Computed values

[HSE06] α-MoTe2, Pt_Mo, with the pure elements as reservoirs (remark: a hybrid suits this metal reservoir poorly; not checked against measurements): midgap formation energy = 1.52 eV, lowest-formation-energy charge state at midgap = 0.00 e, formation energy at the VBM for charge state +1 = 1.34 eV, formation energy at the VBM for charge state 0 = 1.52 eV, formation energy at the VBM for charge state -1 = 2.34 eV, formation energy at the VBM for charge state -2 = 3.40 eV
[HSE06] an In vacancy near the interface of pseudomorphic In0.5Ga0.5As on InP(001), 8.1 Å into the In0.5Ga0.5As from interface 1, at a site bonded to 4 As (remark: one site in one model; the defect moves or rebonds away from this site; this method missed its lab check): effective correlation energy U for defect charge q = -1 = 0.06 eV
[HSE06 on r2SCAN geometries] amorphous InGaZnO4 (cooled at 3 K/ps), O atom (bonded to 1 In, 1 Ga and 1 Zn; 2.98 Å from the defect) at an O vacancy with one H 3.6 Å away (charge -1; as H on metal; the missing O was bonded to 2 In and 1 Zn; the metals nearest to the vacant site are Zn at 1.4 Å, Ga at 1.5 Å, In at 2.4 Å, Zn at 2.9 Å and Zn at 3.5 Å) (remark: such values missed their lab check; a learned potential made the glass; metals trap two of the electrons, and in HSE06 such forms are almost never as stable as charge +1): ¹⁷O C_Q = 4.29 MHz
[harmonic transition-state theory on r2SCAN+rVV10//rev-vdW-DF2] the reaction CH2N* → HCN* + H* on Al/Cu-terminated η2-CuAl(001) (axes b < c < a) (remark: the same calculation in rev-vdW-DF2 missed its lab check on barriers): log10 of the forward rate coefficient in s⁻¹ at 200 °C = -0.4, log10 of the forward rate coefficient in s⁻¹ at 300 °C = 2.0, log10 of the forward rate coefficient in s⁻¹ at 400 °C = 3.6, 300 °C reverse rate constant per site at unit coverages, log10(k/s⁻¹) = 7.0
[rev-vdW-DF2] SiH3SiH2SiH2 on δ-Ni2Si(100) in the b < a < c setting, Ni-terminated, precovered with CO (5.7 nm⁻²), 1.05 nm² cell (remark: the layer rearranges into a higher form than its reference, and a lower one may exist): net adsorbate charge (Bader partitioning of the electron density) = 0.44 e, ΔΦ (after minus before adsorption) = -0.25 eV, highest adsorbate normal-mode frequency (harmonic approximation) = 2181 1/cm
[HISS] near-interfacial O_i defect in an a-HfO2/a-Al2O3 stack, 5.8 Å into the amorphous HfO2 from interface 1, bonded to 3 Hf + 1 O at charge +2, bonded to 4 Hf at charge -2, Fermi level at the VBM of amorphous HfO2, against O2 molecules (remark: one site in one model; includes a wider rearrangement of the stack; the defect moves or rebonds away from this site; not converged with the cell's size; its depth differs with its charge; not checked against measurements): defect formation energy in charge state -1 = 3.03 eV, defect formation energy in charge state -2 = 4.43 eV
[DD-RSH-CAM] Al2SbAs (P-4m2), interstitial Mo, an ordered alloy (remark: a lower state may be missing; a further charge may be stable; this method missed its lab check): lower end of the stable charge-state range = 0.00 e
[HSE06 on r2SCAN geometries] amorphous In-Zn-O with In:Zn = 1:2, Zn atom (bonded to 4 O; 2.64 Å from the defect) at an O vacancy (charge +2; the missing O was bonded to 2 In and 1 Zn; nearest metals In at 2.1 Å, Zn at 2.2 Å, In at 2.3 Å, Zn at 2.6 Å and Zn at 3.2 Å) (remark: such values missed their lab check; a learned potential made the glass): C_Q(⁶⁷Zn) = 28.4 MHz
[RPBE] Mg diffusion along the coincident-site Cu(111)/Si3N4(0001) heterointerface (β-Si3N4), matched at 9:1 surface cells, rotated by 0°, Si3N4 strained by -0.3% and -0.3% (remark: the same calculation in r2SCAN missed its lab check; an idealized interface; may depend on the cell's width): segregation energy referenced to the solute's lowest-energy site in bulk Cu (negative values favor segregation) = -0.77 eV
[PBEsol] cubic AlRh (Pm-3m), Si randomly substituted for Al, 6.1 per 100 lattice sites, or 12% of the Al sites: typical nearest-neighbour Si–Si separation = 3.42 Å, typical distance d(Si–Al) to the closest Al atom = 2.96 Å, typical distance d(Si–Rh) to the closest Rh atom = 2.50 Å, typical nearest-neighbour Al–Al separation = 2.95 Å, typical distance d(Al–Rh) to the closest Rh atom = 2.56 Å, typical nearest-neighbour Rh–Rh separation = 2.93 Å
[HSE06 on r2SCAN geometries] cubic SiC (F-43m), O replacing C at a full screw dislocation, Burgers vector 1/2⟨110⟩, line along ⟨110⟩, core structure: glide set, reconstructed with a double period, one defect per 12.3 Å of line (remark: the same calculation in r2SCAN missed its lab check in Si): dislocation binding energy of the defect with charge +2, positive if attractive = 1.87 eV, dislocation binding energy of the defect with charge +1, positive if attractive = 2.64 eV, dislocation binding energy of the defect with charge 0, positive if attractive = 3.23 eV
[ωB97M-V/SMD//B3LYP-D4] seventh transition state in the aqueous cleavage of the Si-N bond of Si(NH2)F2-N(SiH3)2 (a cluster model of silicon nitride) by water (helped by NH3), 3 further explicit waters, etchant at 1 mol/L, associative path; at this point: Si-N breaks: Wiberg bond order (WBO) of the silicon–nitrogen bond to the leaving group = 0.16, IAO charge on the central Si atom = 1.91 e, IAO-derived partial atomic charge on the N being displaced = -1.14 e
[r2SCAN+rVV10 on rev-vdW-DF2 geometries] TiO2(101) (anatase, clean surface), ordered monolayer of the phosphonic acid C11H23O3P (R-PO(OH)2 → RPO3H* + H*, R = undec-10-enyl, H* on a surface anion), 5.17 molecules per nm², 2 per cell (remark: this kind of calculation missed its lab check; such changes were mostly too negative; protons moved, so the layer isn't quite the equation's product): change in work function after coating, taken as the vacuum-level step with band bending neglected = -1.13 eV
[LAK on r2SCAN geometries] a-Ga2O3, O atom (bonded to 3 Ga; 3.71 Å from the defect) at an O vacancy (charge 0; the missing O was bonded to 3 Ga; nearest metals Ga at 1.4 Å, Ga at 1.7 Å, Ga at 2.5 Å, Ga at 3.3 Å and Ga at 3.4 Å) (remark: such values missed their lab check; a learned potential made the glass): ¹⁷O C_Q = 5.20 MHz
[r2SCAN] HfZrO4 (Pc), Sc on Hf's site next to a vacancy of O, an ordered alloy, in its lowest form at each charge (remark: the supercell may bias an open shell's anisotropy; not checked against measurements): dE_f/dε for biaxial strain in the (001) plane, tension positive, q = 0 = 35 meV/%, ∂E_form/∂ε for [100] uniaxial loading with free lateral relaxation, tensile strain positive, charge 0 = 22 meV/%
[HSE06 (partly with r2SCAN force constants) + T-matrix] wurtzite AlN (P63mc), Na on Al's site, charge -2 (remark: not checked against measurements; the defect's scattering is probably a little low; a charged defect's resonance can depend on the cell's size): lowest resonant phonon-scattering frequency, sharp or broad, from the scattering phase shifts = 5.4 THz
[ωB97M-V//r2SCAN+rVV10] hydroxylated bixbyite In2O3(111), with 3.4 bridging OH per nm², reaction OH* + AcOH → OAc* + H2O (surface group's replacement), 1.78 nm² cell (remark: not checked against measurements; the product isn't quite the equation's): E_rxn (separated products vs. separated reactants) = -0.86 eV, E_rxn with the gaseous product still adsorbed, relative to the separated reactants = -1.61 eV, E_des of the gaseous product = 0.75 eV
[r2SCAN+rVV10] otherwise clean Ge(001)-2×1 with an in-plane strain of −1.5%, reaction PH2* → PH* + H* (decomposition of an adsorbed fragment; the group's H moves to a surface Ge atom that is two bonds from its site, and its P atom bonds to a surface Ge atom that is two bonds from its site) at the two atoms of one dimer (Ge-PH2 and Ge-H), 2.48 nm² cell (remark: not checked against measurements): ΔEr to the product at the lowest-energy site found = -0.03 eV
[rev-vdW-DF2] reaction Ni(CH2CHCH2)(Cp)* → Ni(CH2CHCH2)* + (Cp)* on Si-terminated NiSi2(111) precovered with 5.2 I per nm², 1.15 nm² cell (remark: this method missed its lab check on clean surfaces' barriers; any barrier to entering the layer is left out; DFT didn't follow the whole path): transition-state energy referenced to the vapor-phase reactant = -0.02 eV
[optB88-vdW//rev-vdW-DF2] Ru/Si-terminated CsCl-type RuSi(110) precovered with 12.3 Si per nm², with RuH(PF3) adsorbed, 0.97 nm² cell (remark: the same calculation in rev-vdW-DF2 missed its lab check on clean surfaces; the surface itself rearranges): formation energy referenced to solid Ru and gas-phase HF, PH3 and H2 = -3.31 eV, ΔE_ads relative to the clean surface (positive = weaker adsorption) = -1.19 eV
[HSE06] cassiterite (SnO2), Rh_Sn, charge +1, spin 1, about D2h symmetry, nucleus: Sn with 6 O at 2.05 to 2.13 Å, 3.73 Å from the atom with the most spin, mean of 4 alike (remark: the isotropic part lacks core polarization): a_iso(¹¹⁹Sn) = 13.7 MHz, A_dip(¹¹⁹Sn) (A∥ = A_iso + 2A_dip) = 0.41 MHz
[r2SCAN+rVV10] initially bare Au(100), after adsorbing 5.9 Cl per nm², 1.34 nm² cell (remark: from a provisional projection): arithmetic mean of the Cl-Au ICOHP over added Cl atoms bonded to 2 Au = -1.65 eV, mean ICOBI per Cl–Au bond, added Cl with 2 Au neighbors = 0.27
[r2SCAN] monoclinic ZrO2 (P21/c), C on O's site next to Y on Zr's site, charge +3, at a 3-fold site of O, C1 symmetry, local vibrational mode: the 2nd highest of 3, mainly a stretch of O-C (remark: its lab check passed, but had no case like this): ¹²C→¹³C isotope shift of the harmonic frequency for the defect's C atom = -30.3 1/cm, ¹⁶O → ¹⁸O isotope shift of the harmonic frequency for an O atom 1.32 Å from the defect C atom = -18.3 1/cm
[RPBE] single Ni adatom at a close-packed step on vicinal V(110) (remark: the adatom is metastable, as it's lower once it enters or rearranges the surface): adatom energy at the step bottom relative to the terrace = -0.373 eV
[transition-state theory with Eckart tunneling on ωB97M-V//ωB97X-D3(BJ)] Pt(CH3)2(cod) + Si2Cl6 → Pt(SiCl3)(CH3)(cod) + SiCl3CH3 (silylation, gas phase), cod: 1,5-cyclooctadiene (remark: not checked against measurements; part of the path wasn't followed, so the barrier may be higher): log10 k_HPL at 100 °C (k in cm³/molecule/s) = -34.6, log10 k_HPL at 200 °C (k in cm³/molecule/s) = -30.8, log10 k_HPL at 300 °C (k in cm³/molecule/s) = -28.3, log10 k_HPL at 400 °C (k in cm³/molecule/s) = -26.6
[r2SCAN] diffusion of C along the Σ3 (111) symmetric tilt grain boundary with a [1-10] tilt axis in bcc W (remark: this method missed its lab check): Q = E_f + Em along [1-10] (E_f = 0 if no defect must form) = 2.50 eV, Q = E_f + Em along [11-2] (E_f = 0 if no defect must form) = 2.50 eV, activation energy difference relative to bulk diffusion, along the easiest direction = 0.90 eV, activation energy in the easiest direction minus the bulk value, plus the segregation energy = -2.29 eV
[scalar-relativistic Hartree-Fock] Ta–Pb pair (neutral atoms, isolated), lowest electronic state found, relative to the separate atoms (remark: not checked against measurements; lacks spin-orbit coupling, which matters here): energy relative to the separated atoms at R = 2 Å = 6.469 eV, energy relative to the separated atoms at R = 2.2 Å = 2.414 eV, energy relative to the separated atoms at R = 2.4 Å = 0.295 eV
[DD-r2SCAN] monoclinic HfO2 (P21/c), Sr on Hf's site next to interstitial H, in its lowest form at each charge (remark: the pair may not be bound; not checked against measurements): lowest of the three principal elastic dipole components, charge -3, Fermi level pinned to the VBM (positive = lattice dilation) = 18.4 eV, intermediate principal component of the defect elastic dipole in charge state -3, Fermi energy at the valence-band maximum, positive for a defect that expands the host = 20.6 eV, largest principal elastic dipole component, q = -3, Fermi level referenced to and set at the VBM (positive sign for lattice dilation) = 32.1 eV
[r2SCAN with semicore states] amorphous In-Ga-Zn oxide (In:Ga:Zn = 1:4:1), O atom (bonded to 3 Ga at 1.83 to 1.94 Å), defect-free, quenched sample 8 (remark: such values missed their lab check; a learned potential made the glass): ¹⁷O C_Q = 5.88 MHz
[HSE06] C-type Y2O3, Ti_Y, on the Y site with 6 O neighbours at a mean 2.28 Å, net spin 0 μB at charge +1 and 1 μB at charge 0 (remark: such barriers missed their lab check, and real ones can be far lower): classical electron capture barrier at charge +1 from the configuration coordinate diagram = 0.12 eV, ΔEb for e⁻ capture (Marcus), initial charge state +1 = 0.11 eV
[HISS] Cl on O's site in amorphous In-Ga-Zn oxide (In:Ga:Zn = 2:1:2), at an O site originally bonded to Zn at 1.98 Å, In at 2.08 Å, In at 2.09 Å (remark: a learned potential made the glass; not checked against measurements; one site in one model; one of its charges may have a lower form; the ion has left its site, so it's more like an interstitial near a neutral vacancy): (+1/-1) transition level below the conduction band = -0.17 eV
[r2SCAN-D4//ωB97X-D3(BJ)] gas-phase conversion of SiH2I2 to SiH2IOOH via protonolysis by H2O2 with release of HI (remark: the same calculation in ωB97M-V missed its lab check on activation energies; part of the path wasn't followed, so the barrier may be higher): enthalpy of the singlet transition state relative to the separated reactants at 298 K = 36.3 kJ/mol